{"compound": "amorphous Ga-Zn-O with Ga:Zn = 1:1", "system": "Zn atom (bonded to 4 O; 3.75 Å from the defect) at an O vacancy holding two H (charge +2; as one H on metal and a hydroxyl; the missing O was bonded to 2 Ga and 1 Zn; nearest metals Ga at 1.7 Å, Ga at 2.1 Å, Zn at 2.2 Å, Zn at 3.3 Å and Zn at 3.5 Å)", "method": "r²SCAN", "remark": "such values missed their lab check; a learned potential made the glass", "⁶⁷Zn quadrupole coupling constant (C_Q) [MHz]": 30.0, "electric field gradient asymmetry parameter": 0.12}
{"compound": "cobalt disilicide (CoSi2)", "space_group": "Fm-3m", "system": "In dopant on a Si site", "method": "r²SCAN", "remark": "not checked against measurements", "relative formation energy of In (most stable site = 0) under extreme Co-rich conditions, at which a native defect forms at no energy cost [eV]": 0.00, "relative formation energy of In (most stable site = 0) under extreme Si-rich conditions, at which a native defect forms at no energy cost [eV]": 0.00, "formation energy relative to the most stable In site, at the midpoint of the chemical potential range [eV]": 0.00}
{"compound": "dissociative attachment process e + MoOCl4 → Cl + MoOCl3⁻ in the gas phase", "method": "ωB97M-V//ωB97X-D3(BJ)", "remark": "not checked against measurements; unsure, as CCSD(T) disagrees", "0 K thermochemical threshold energy [eV]": -1.41}
{"compound": "W(110) slab with adsorbed atomic F", "method": "rev-vdW-DF2", "remark": "this method missed its lab check", "adsorption energy, with more negative values meaning stronger binding [eV]": -5.08, "formation energy relative to HF(g) and H2(g) [eV]": -1.19}
{"compound": "gas-phase dissociation SiH2(OtBu) → SiH2 + OtBu", "method": "PBE0-D3(BJ)//ωB97X-D3(BJ)", "remark": "not checked against measurements", "0 K bond dissociation energy [eV]": 3.80}
{"compound": "an antiparallel bilayer of HfS2 on GaS with its upper layer shifted 5/6 of the cell's long diagonal from AbbA AcB stacking", "system": "sites lettered from the bottom, anions in capitals, strained to a common lattice, AbbA BaC is at 1/3", "method": "r²SCAN+rVV10", "remark": "not checked against measurements", "total energy relative to the AbbA BaC-stacked bilayer [meV per unit cell]": 33.49, "perpendicular distance between facing atomic planes of neighbouring layers [Å]": 3.439, "potential step (top vacuum minus bottom vacuum) [mV]": -76.9}
{"compound": "a regular Si-N bond near the interface of Si3N4 on the polar faces of GaN", "system": "1.1 Å into the amorphous Si3N4 from interface 2, the N face, (000-1), of GaN against Si3N4, total charge 0, reaction: Si-N + HF → Si-F + H-N", "method": "RPBE", "remark": "one path at one site in one model; the bonds that change differ from those named; may include a change elsewhere in the stack; not checked against measurements", "energy of the reaction-path starting point relative to the neutral site and HF at infinite separation [eV]": 0.07, "transition-state energy relative to the isolated neutral site and gas-phase HF [eV]": 3.20, "final-state energy relative to the isolated neutral site and gas-phase HF [eV]": 0.34}
{"compound": "the gas-phase reaction CHCCHCHCCH → CHCCHCCCH + H", "method": "ωB97M(2)//PBE0-D3(BJ)", "enthalpy change for the reaction at 298 K [kJ mol⁻¹]": 436.6}
{"compound": "zinc-blende Si0.5Ge0.5", "space_group": "F-43m", "system": "N dopant on a Si site, ordered-alloy cell, N↑ − N↓ equivalent to 0 μB with defect charge +1 and 1 μB with defect charge 0", "method": "r²SCAN", "remark": "such barriers missed their lab check, and real ones can be far lower", "Marcus barrier height for electron trapping at the defect with charge +1 [eV]": 1.59, "classical barrier for hole capture at charge state 0 (configuration-coordinate diagram) [eV]": 0.32, "Eb (Marcus), hole capture, q = 0 [eV]": 0.32}
{"compound": "amorphous In-Ga-Zn oxide (In:Ga:Zn = 2:2:1)", "system": "14 non-hydroxyl O atoms (those within 4 Å of the defect) at interstitial H (charge +1; as a hydroxyl; nearest metals In at 2.3 Å, Ga at 2.6 Å, In at 2.6 Å, In at 2.7 Å and Ga at 2.9 Å)", "method": "r²SCAN", "remark": "not checked against measurements; a learned potential made the glass; without the cell's charged background, about 0.2 eV higher per unit of positive charge", "site-averaged initial-state O 1s CLBE shift relative to the same sites without the defect [eV]": -0.04}
{"compound": "a vacancy of O at the 180° domain wall on (010) in polar orthorhombic (Pca21) HfO2", "system": "with the tetragonal pattern reversed and the polar layers in register, which is locally Pbca, charge +2, defect at (0.25, 0.75, 0.25) of the non-polar parent's cell, 3-fold O site, one defect per 106 Å² of wall, wall moving with oxygen crossing the cation plane", "method": "HSE06 on r²SCAN+rVV10 geometries", "remark": "not checked against measurements", "intrinsic domain-wall motion barrier (no defect) for the same wall area [eV]": 1.720}
{"compound": "Si(100)-(2×1) surface with every surface dimer terminated by one H per atom", "system": "etch step H2O2(g) → H2O (near the surface, with no covalent bond to it) + O (on its neighbour Si and the site's own Si), with the surface's Si-Si (the named bond) parted (the first reaction of H2O2 near the Si-Si back bond of (*Si)SiF3; once the site has reacted with 2 HF), 1.18 nm^2 surface supercell", "method": "transition-state theory on HSE06-D3(BJ)//r²SCAN+rVV10 with a ωB97M-V cluster correction", "remark": "r2SCAN+rVV10 missed its lab check on barriers; another bond may react more easily", "log10 r (r in s⁻¹ per free site) from the gas phase at 1 Torr, 25 °C": -12.7, "log10 r (r in s⁻¹ per free site) from the gas phase at 1 Torr, 250 °C": -6.6, "log10 r (r in s⁻¹ per free site) from the gas phase at 1 Torr, 600 °C": -3.1, "common logarithm of the elementary-step rate constant in s⁻¹ at 25 °C, referenced to the adsorbed state": -6.7, "common logarithm of the elementary-step rate constant in s⁻¹ at 250 °C, referenced to the adsorbed state": 1.1, "common logarithm of the elementary-step rate constant in s⁻¹ at 600 °C, referenced to the adsorbed state": 5.3}
{"compound": "cubic boron nitride", "system": "Cl dopant on a N site, q = +1, spin S = 1/2", "method": "r²SCAN + T-matrix", "remark": "not checked against measurements; the defect's scattering is probably a little low; a weak resonance can come from the cell's size; leaves out scattering by the defect's spin or reorientation", "frequency of resonant phonon scattering [THz]": 11}
{"compound": "bare a-Al2O3", "system": "surface Al atom (bonded to 5 O; 2.4 Å below the adsorbate-free surface's top heavy atom) beside reacted AlMe3 (split into C2H6Al (on Al and O) and CH3 (on Al)), θ = 0.90 nm⁻²", "method": "PBEsol ΔSCF on r²SCAN+rVV10 geometries", "remark": "its lab check passed, but had no case like this; one small patch, and a learned potential made the glass; its calibration, in a metal, may not carry over; other products may be lower", "Al 2p3/2 binding energy (referenced to the vacuum level of the adsorbate-free surface, calibrated to one measured line) [eV]": 79.77}
{"compound": "adlayer of atomic Cl on Si-terminated PtSi(011) (axes b < a < c)", "system": "cell cross-section 1.58 nm^2", "method": "rev-vdW-DF2", "remark": "not checked against measurements; the surface itself rearranges; lies above a mixture of thinner and denser layers in rev-vdW-DF2", "average formation energy per adsorbed species at 8.9 per square nanometre, relative to Cl2 in the gas phase [eV]": -1.78}
{"compound": "Ge-doped tetragonal ZrO2 (P42/nmc) with 6.25% of the cation sites substituted", "system": "on a (111) polar-phase template at -1% epitaxial strain, in its own energetically favored orientation, one Zr30Ge2O64 quasirandom configuration", "method": "r²SCAN", "remark": "not checked against measurements", "shortest lattice parameter of the pseudocubic cell [Å]": 5.073, "second-longest pseudocubic lattice parameter [Å]": 5.076, "maximum pseudocubic lattice parameter [Å]": 5.264}
{"compound": "amorphous indium gallium zinc oxide (In:Ga:Zn = 10:1:1 in atomic ratio) with interstitial hydrogen", "system": "mean over sites, EF = E_CBM, vs. ½H2", "method": "HSE06 (relaxed in HSE06)", "remark": "a learned potential made the glass; not checked against measurements; some of its traps are shallow in r2SCAN, and may ionise in a larger cell", "formation energy at charge -1 [eV]": 0.91}
{"compound": "ordered Ga0.125Al0.875N", "space_group": "Cm", "system": "Ti dopant on a Ga site, alloy with ordered site occupancies", "method": "DD-RSH-CAM", "remark": "this method missed its lab check", "most positive stable charge [e]": 1, "lowest stable defect charge state [e]": -1}
{"compound": "SiCl2I2(a) → SiCl2I(a) + I(a) on the Si-terminated (10-12) face of TaSi2", "method": "rev-vdW-DF2", "length of the breaking Si-I bond in the transition state [Å]": 2.74, "ν‡ (magnitude of the imaginary frequency, fixed slab) [cm-1]": 36, "Bader charge on the adsorbate in the transition state (net) [e]": -0.28, "ΔE_ZPE‡ for the forward reaction [eV]": -0.01}
{"compound": "monoclinic zirconium dioxide", "space_group": "P2_1/c", "system": "Mn interstitial", "method": "HSE06", "remark": "a lower state may be missing; this method missed its lab check on levels", "emission FWHM at 300 K for electron capture in charge state +3 [eV]": 0.68}
{"compound": "gas-phase reaction Cr(hfac)3 + H2O → Cr(OH)(hfac)2 + Hhfac", "system": "hfac: hexafluoroacetylacetonato", "method": "r²SCAN-D4//PBE0-D3(BJ)", "remark": "not checked against measurements", "ΔH(298 K) of reaction [kJ mol⁻¹]": 147.7}
{"compound": "aqueous conversion of [Y(C2H4NO2)(H2O)6]²⁺ (dodecahedral, singlet, ligand bound by 1 amine N and 1 carboxyl O) to [Y(C2H5NO2)(OH)(H2O)7]²⁺ (capped square antiprismatic, singlet, ligand bound by 1 carboxyl O, protonated at amine N)", "system": "balanced by liquid water; ligand, in any protonation state: glycinate", "method": "PBE0-D3(BJ)/SMD//B3LYP-D4 with no outer waters", "remark": "not checked against measurements", "change in standard Gibbs free energy at 25 °C [kJ mol⁻¹]": 33.2}
{"compound": "gas-phase reaction LaCp2(NHtBu) → LaCp2 + NHtBu", "method": "a collision-limit estimate on ωB97M-V//PBE0-D3(BJ)", "remark": "not checked against measurements", "upper bound on log10(k∞/s⁻¹) at 200 °C": -22.6, "upper bound on log10(k∞/s⁻¹) at 300 °C": -15.3, "upper bound on log10(k∞/s⁻¹) at 400 °C": -10.1}
{"compound": "Hf2Al3", "space_group": "Fdd2", "method": "r²SCAN+rVV10//rev-vdW-DF2", "harmonic formation enthalpy at 298 K [eV per atom]": -0.480}
{"compound": "β-Si3N4(0001) with 6.0 F and 6.0 NH per nm²", "system": "Hf atom (in C4H12HfO4; bonded to 4 O, and to F of the surface) of reacted Hf(OMe)4 (turned into C4H12FHfO4 (with F from the slab, on Si)), θ = 0.67 nm⁻²", "method": "PBEsol ΔSCF on r²SCAN+rVV10 geometries", "remark": "not checked against measurements; other products may be lower; less sure for a transition metal in a compound", "core-level Hf 4f7/2 binding-energy shift (relative to Hf bonded to 4 O in gaseous Hf(OMe)4) [eV]": -0.15}
{"compound": "Cu", "space_group": "Fm-3m", "system": "jump of one solute Ag atom into a neighboring Cu vacancy, 2.53 Å jump with fractional vector 0, 0.5, 0.5", "method": "PBEsol + a wind-force scattering model", "remark": "the same calculation in r2SCAN missed its lab check", "electron-wind parameter K = ρZ_wind for I ∥ jump vector, counted negative when the wind drives the atom along the electron flow [μΩ-cm]": -46}
{"compound": "amorphous Ta2O5 with 4.7 OH per nm²", "system": "reaction O-H* + HfCp2Cl2 → O-Hf(C5H5)2Cl* + HCl (HfCp2Cl2 = dichlorobis(cyclopentadienyl)hafnium), 1.27 nm² cell, gas at 10 Pa", "method": "transition-state theory on r²SCAN+rVV10", "remark": "this method missed its lab check on sticking probabilities; one patch of a glass that a learned potential made; the slab has a lower form; with estimated vibrations", "Arrhenius activation energy referenced to the adsorbed state at 250 °C [eV]": 0.60, "log10 A (s⁻¹), reaction from the adsorbed state, 250 °C": 11.5, "log10 of the first-order rate constant for reaction of the adsorbed species, in s⁻¹, at 250 °C": 5.7, "log10 of the backward rate constant (s⁻¹) at 250 °C": 11.2, "log10 of the reactive sticking coefficient at 250 °C": -0.1}
{"compound": "4H-SiC", "space_group": "P63mc", "system": "interstitial O, net spin 1 μB at charge +1 and 0 μB at charge 0, in a metastable form at charge 0", "method": "HISS", "remark": "such values missed their lab check", "effective phonon frequency ħΩ for charge state +1 in the +1/0 configuration coordinate diagram [meV]": 45, "E(q = 0, Req of q = +1) − E(q = 0, Req of q = 0) [eV]": 1.46, "electron–phonon coupling strength (Huang–Rhys factor) in charge state 0, from the geometry of charge state +1": 21, "effective phonon frequency ħΩ for charge state 0 in the +1/0 configuration coordinate diagram [meV]": 67}
{"compound": "dissociative attachment process e + VO(OH) → O + V(OH)⁻ in the gas phase", "method": "ωB97M-V//ωB97X-D3(BJ)", "remark": "not checked against measurements", "0 K thermochemical threshold energy [eV]": 5.56}
{"compound": "In,Ta co-doped antipolar orthorhombic Pbca Hf0.5Zr0.5O2 with 3.12% In and 3.12% Ta on the cation sites", "system": "no applied stress, one SQS realization with cell contents Hf15Zr15InTaO64", "method": "HSE06 on r²SCAN+rVV10 geometries", "remark": "not checked against measurements", "calculated bandgap (counting any defect levels) [eV]": 5.35}
{"compound": "Cl on O's site in amorphous In-Zn oxide (In:Zn = 1:5)", "system": "at an O site originally bonded to Zn at 1.94 Å, Zn at 1.94 Å, Zn at 2.03 Å, Zn at 2.14 Å, Fermi level at the conduction band minimum, against ½Cl2 and ½O2", "method": "HSE06", "remark": "a learned potential made the glass; not checked against measurements; one site in one model; includes a lasting rearrangement of the glass", "formation energy at charge -1 [eV]": 3.33}
{"compound": "reaction HSCH2CH2SH⁺(g) → HSCHCH2SH(g) + H⁺(g)", "system": "parent molecule: 1,2-ethanedithiol", "method": "ωB97M-V//ωB97X-D3(BJ)", "remark": "not checked against measurements", "ΔE of dissociation at 0 K [eV]": 8.84}